Calculated properties

r2SCAN with spin–orbit coupling predicts that electrons in Dy(OH)2Cl (space group P21/m) has a Seebeck coefficient at 900 K (doping 1e+18 per cm³) of -650 μV/K, a Seebeck coefficient at 900 K (doping 1e+19 per cm³) of -452 μV/K, a Seebeck coefficient at 900 K (doping 1e+20 per cm³) of -260 μV/K and a Seebeck coefficient at 900 K (doping 1e+21 per cm³) of -103 μV/K.

r2SCAN with spin–orbit coupling predicts that holes in cubic boron arsenide has a Seebeck coefficient at 600 K (doping 1e+18 per cm³) of 541 μV/K, a Seebeck coefficient at 600 K (doping 1e+19 per cm³) of 346 μV/K, a Seebeck coefficient at 600 K (doping 1e+20 per cm³) of 174 μV/K and a Seebeck coefficient at 600 K (doping 1e+21 per cm³) of 61 μV/K.